* CuAu-ordered Ga0.5Al0.5N, ε_biax = -2% in the (001) plane: GGA-PBE volume per atom 11.0 Å^3/atom
* monoclinic Nb1 Pt1 Te4 [No. 10], pressure: 1.5 GPa: r2SCAN+D3(BJ) volume per atom 26.1 Å^3/atom